Computed values

We ran SG4 on a neutral vacant S site (site 5 of 5) in a sheet of Pt3TeS5 (27 atoms per supercell, pure elements as reference) (remark: doubtful: it includes the strain energy of another functional's geometry) and found that its E_form is 2.29 eV.